{"formula": "Cd2Zn2Se3S", "sg": "No. 42", "xc": "DFT (PBE)", "average distance from Se to its 4 nearest neighbors [angstrom]": 2.582}